DFT results

ordered In₀.₅Ga₀.₅S (space group P6₃mc), two-dimensional (2D) nanosheet, 3L / rev-vdW-DF2 / electron effective mass: 0.21 m_e
Sb2SeTe2 (space group P21/m) / r2SCAN+D3(BJ) / electron effective mass: 0.11 m_e
CaCdI4 (space group C2/m), sheet, 1 layer / r2SCAN+D3(BJ)+SOC / electron effective mass: 0.45 m_e
BiI2Br (space group P1) / r²SCAN / electron effective mass: 0.66 m_e